At the rev-vdW-DF2//r²SCAN+rVV10 level, the reaction [C4H9O3P]H* + RuCp2 → [C4H9O3P]Ru(C5H5)* + CpH (RuCp2 = bis(cyclopentadienyl)ruthenium) at a full inhibitor layer of butylphosphonic acid (bound by BuPO3H2 + OH* → PC4H10O3* + H2O; 0.7 per nm²) on methylated amorphous SiO2 with 2.8 × 10¹⁴ Si-CH3/cm² and 1.4 × 10¹⁴ OH/cm² (SiOCH model) (1.45 nm² supercell) (remark: not checked against measurements; one patch of a glass that a learned potential made; the slab may have a lower form) shows a ΔE‡ relative to the separated reactants of 1.40 eV, an activation barrier from the adsorbed state of 2.07 eV, an adsorbed-product state energy with respect to the isolated reactants of 0.45 eV and an overall energy change of reaction from isolated reactants to isolated products of 1.75 eV.
At the HSE06-D3(BJ)//r²SCAN+rVV10 level, the reaction [C4H12NSi]* + Ru(tmm)(CO)3 → [C4H12NSi]Ru(tmm)(CO)2* + CO (Ru(tmm)(CO)3 = tricarbonyl(trimethylenemethane)ruthenium) at a full inhibitor layer of bis(dimethylamino)dimethylsilane (bound by SiMe2(NMe2)2 + H* → SiC4H12N* + C2H7N; 2.0 per nm²), less one molecule per cell, on amorphous TiO2 with 4.1×10¹⁴ OH/cm² (1.46 nm² supercell) (remark: not checked against measurements; an unconfirmed saddle; one patch of a glass that a learned potential made) shows a ΔE‡ relative to the separated reactants of 1.40 eV and an activation barrier from the adsorbed state of 2.29 eV.
According to r²SCAN+rVV10, the reaction TiCl4 → TiCl4* (between the inhibitors) at a full inhibitor layer of bis(dimethylamino)dimethylsilane (bound by SiMe2(NMe2)2 → SiC6H17N2* + ½ H2; 1.9 per nm²) on bare ruthenium(0001) (1.57 nm² supercell) (remark: not checked against measurements; the inhibitors move aside, over an unknown barrier; the top may be a constrained point on the way into the layer) has a ΔE‡ relative to the separated reactants of -0.97 eV.
At the r²SCAN+rVV10 level, the reaction Mo(PhEt)2 → C16H19Mo* + H* (by C-H scission; Mo(PhEt)2 = bis(ethylbenzene)molybdenum) at a full inhibitor layer of acetic acid (bound by AcOH → C2H3O* + O* + ½ H2; 3.9 per nm²), less one molecule per cell, on bare molybdenum(110) (1.54 nm² supercell) (remark: not checked against measurements; an unconfirmed saddle; the inhibitors move aside, over an unknown barrier) shows a ΔE‡ relative to the separated reactants of -1.17 eV and a ΔE‡ shift of the TS level by the inhibitor (inhibited − uninhibited, best site on each) of 2.36 eV.
According to r²SCAN+rVV10, the reaction O-H* + MoOF4 → O-MoOF3* + HF at a full inhibitor layer of aniline (bound by aniline + OH* → C6H6N* + H2O; 4.5 per nm²), less one molecule per cell, on amorphous Al2O3 with 7.2 OH per nm² (1.11 nm² cell) (remark: not checked against measurements; a higher saddle may lie on the way; one patch of a glass that a learned potential made; the slab has a lower form) has a ΔE‡ relative to the separated reactants of 0.20 eV, an activation barrier from the adsorbed state of 1.42 eV and a ΔE‡ shift of the TS level by the inhibitor (inhibited − uninhibited, best site on each) of 1.53 eV.
At the rev-vdW-DF2//r²SCAN+rVV10 level, the reaction SiH3(NiPr2) → SiH2(NiPr2)* + H* (SiH3(NiPr2) = (diisopropylamino)silane) at a full inhibitor layer of butanethiol (bound by BuSH → C4H9* + S* + ½ H2; 2.7 per nm²), less one molecule per cell, on bare tungsten(110) (1.48 nm² supercell) (remark: not checked against measurements; from a constrained structure, not a true saddle) shows a ΔE‡ relative to the separated reactants of -2.67 eV and an activation barrier from the adsorbed state of 0.10 eV.
At the optB88-vdW//r²SCAN+rVV10 level, the reaction HfCl4 → HfCl3* + Cl* at a full inhibitor layer of 1,2,4-triazole (bound by triazole → C2H2N3* + ½ H2; 5.4 per nm²) on bare copper(111) (1.48 nm² supercell) (remark: not checked against measurements; from a constrained structure, not a true saddle; the inhibitors move aside, over an unknown barrier) shows a ΔE‡ relative to the separated reactants of -1.28 eV, an activation barrier from the adsorbed state of 0.43 eV and a ΔE‡ shift of the TS level by the inhibitor (inhibited − uninhibited, best site on each) of -0.57 eV.
At the rev-vdW-DF2//r²SCAN+rVV10 level, the reaction RuO4 → RuO4* (in which the surface's Si-N bond parts) at a full inhibitor layer of 2,2,6,6-tetramethyl-3,5-heptanedione (enol) (bound by Hthd + NH2* → C11H19O2* + NH3; 1.7 per nm²), less one molecule per cell, on a-Si3N4 with 4.3 NH2/nm² and 4.3 NH/nm² (1.16 nm² supercell) (remark: not checked against measurements; from a constrained structure, not a true saddle; its edge-sharing tetrahedra may be unusually reactive; one patch of a glass that a learned potential made; the reference layer relaxed to a lower form; the slab has a lower form) shows a ΔE‡ relative to the separated reactants of 3.62 eV, an activation barrier from the adsorbed state of 4.29 eV and a ΔE‡ shift of the TS level by the inhibitor (inhibited − uninhibited, best site on each) of 3.29 eV.
According to r²SCAN on r²SCAN+rVV10 geometries, the reaction C=C + HF → C(F)-CH of one molecule with one C=C bond in hydrogenated amorphous carbon (a-C:H) with 36% H (modelled as C96H54) (at one 1.37 Å bond picked for a low product, with the attacked C bonded to 1 H and 2 C, and the double bond's other C to 3 C at angles of 108° and 127° to the bond) (remark: barely checked against measurements; the glass is a bond-switching model; probably about 0.2 eV too low, to judge by coupled cluster on molecules) has a transition-state energy relative to the gas-phase molecule and pristine glass of 2.21 eV and an activation barrier ΔE‡ referenced to the molecule's most stable precursor state at the bond of 2.48 eV.
According to ωB97M-V//r²SCAN+rVV10, the reaction O-H* + HfCp(NMe2)3 → O-Hf(C5H5)(NMe2)2* + HNMe2 (HfCp(NMe2)3 = (cyclopentadienyl)tris(dimethylamido)hafnium) on hydroxylated m-ZrO2(-111) with 4.5 bridging OH/nm² (1.33 nm² supercell) (remark: r2SCAN+rVV10 missed its lab check on barriers) has a ΔE‡ relative to the separated reactants of -1.38 eV.
At the optB88-vdW//r²SCAN+rVV10 level, the reaction O-H* + HfCp2Cl2 → O-Hf(C5H5)Cl2* + CpH (HfCp2Cl2 = dichlorobis(cyclopentadienyl)hafnium) at a full inhibitor layer of aniline (bound by aniline + OH* → C6H6N* + H2O; 4.2 per nm²) on amorphous HfO2 with 6.7×10¹⁴ OH/cm² (1.19 nm² supercell) (remark: not checked against measurements; from a constrained structure, not a true saddle; one patch of a glass that a learned potential made) shows a ΔE‡ relative to the separated reactants of 4.72 eV, an activation barrier from the adsorbed state of 5.62 eV and a ΔE‡ shift of the TS level by the inhibitor (inhibited − uninhibited, best site on each) of 5.45 eV.
According to RPBE//r²SCAN+rVV10, the reaction MoOCl4 → MoOCl3* + Cl* on OH-terminated disordered RuO2 layer on Ru(0001) at 3.8 OH/nm², modelling native ruthenium oxide (1.57 nm² supercell) (remark: r2SCAN+rVV10 missed its lab check on barriers; a lower path may exist; a structure isn't fully relaxed; its electronic state is in doubt; one patch of a glass that a learned potential made) has a ΔE‡ relative to the separated reactants of 0.60 eV.
At the optB88-vdW//r²SCAN+rVV10 level, the reaction RuO4 → RuO3* + O* at a full inhibitor layer of pyrrole (bound by pyrrole → C4H4N* + ½ H2; 3.9 per nm²), less one molecule per cell, on pristine TiN(100) (1.78 nm² supercell) (remark: not checked against measurements; an unconfirmed saddle; the inhibitors move aside, over an unknown barrier) shows a ΔE‡ relative to the separated reactants of -4.85 eV and a ΔE‡ shift of the TS level by the inhibitor (inhibited − uninhibited, best site on each) of 1.22 eV.
According to r²SCAN+rVV10, the reaction Si-N + H2O → Si-OH + H-N of one molecule with one Si-N bond in vitreous Si2N2O (for one 1.79 Å Si–N bond chosen for its low-energy transition state, attacked Si coordinated by 4 N, leaving N by 3 Si, Si–N–Si angles 93° and 156° to that bond) (remark: barely checked against measurements; a learned potential made the glass; probably about 0.2 eV too low, to judge by coupled cluster on molecules) has a transition-state energy relative to the gas-phase molecule and pristine glass of -0.06 eV and an activation barrier ΔE‡ referenced to the molecule's most stable precursor state at the bond of 0.41 eV.
According to PBE0-D3(BJ) on r²SCAN+rVV10 geometries, the reaction Si-CH3 + NH3 → Si-NH2 + CH4 of one molecule with one Si-CH3 bond in porous OSG (SiCOH) with CH3/Si = 2/3 (Si27C18O45H54 cell) (at one 1.84 Å bond picked for a low transition state and for a low product, with the attacked Si bonded to 3 O and 1 C, and the leaving C to 3 H and 1 Si at angles of 111°, 111° and 111° to the bond) (remark: barely checked against measurements; the glass is a bond-switching model; probably about 0.2 eV too low, to judge by coupled cluster on molecules) has a transition-state energy relative to the gas-phase molecule and pristine glass of 1.99 eV and an activation barrier ΔE‡ referenced to the molecule's most stable precursor state at the bond of 2.37 eV.
At the rev-vdW-DF2//r²SCAN+rVV10 level, the reaction Mo(cht)(CO)3 → Mo(cht)(CO)2* + CO (Mo(cht)(CO)3 = tricarbonyl(cycloheptatriene)molybdenum) on amorphous MoO3 surface bearing 4.1 OH groups per square nanometer, a model of the native oxide on Mo metal (1.46 nm² supercell) (remark: r2SCAN+rVV10 missed its lab check on barriers; from a constrained structure, not a true saddle; one patch of a glass that a learned potential made) shows a ΔE‡ relative to the separated reactants of -0.59 eV.
At the r²SCAN+rVV10 level, the reaction Hf(NMe2)4 → HfC8H24N4(H2)* (in which the surface's O-H bond parts, with what it took from the surface in brackets; Hf(NMe2)4 = tetrakis(dimethylamido)hafnium) at a full inhibitor layer of bis(dimethylamino)dimethylsilane (bound by SiMe2(NMe2)2 + H* → SiC4H12N* + C2H7N; 3.1 per nm²), less one molecule per cell, on amorphous Ta2O5 with 4.7×10¹⁴ OH/cm² (1.27 nm² supercell) (remark: not checked against measurements; a lower path may exist; from a constrained structure, not a true saddle; one patch of a glass that a learned potential made; the slab has a lower form) shows a ΔE‡ relative to the separated reactants of -0.21 eV and an activation barrier from the adsorbed state of 0.74 eV.
According to PBE0-D3(BJ) on r²SCAN+rVV10 geometries, the reaction Si-O + H2 → Si-H + H-O of one molecule with one Si-O bond in CH2-bridged OSG (SiCOH) with CH2 at 25% of the bridging sites (modeled as Si32C16O48H32) (for one representative 1.62 Å Si–O bond, attacked Si coordinated by 3 O and 1 C, leaving O by 2 Si, Si–O–Si angle 138°) (remark: barely checked against measurements; the glass is a bond-switching model; probably about 0.2 eV too low, to judge by coupled cluster on molecules) has a transition-state energy relative to the gas-phase molecule and pristine glass of 2.83 eV and an activation barrier ΔE‡ referenced to the molecule's most stable precursor state at the bond of 2.87 eV.
According to rev-vdW-DF2 on r²SCAN+rVV10 geometries, the reaction Si-H + H2S → Si-SH + H2 of one molecule with one Si-H bond in amorphous SiCN:H with a hydrogen content of 39 at.% (simulation cell Si36N22C28H54) (at one 1.49 Å Si–H bond selected for a low transition-state energy, attacked Si coordinated by 1 H, 2 N and 1 C, leaving H by 1 Si) (remark: barely checked against measurements; the glass is a bond-switching model; other bonds change too; probably about 0.2 eV too low, to judge by coupled cluster on molecules) has a transition-state energy relative to the gas-phase molecule and pristine glass of 1.25 eV and an activation barrier ΔE‡ referenced to the molecule's most stable precursor state at the bond of 1.75 eV.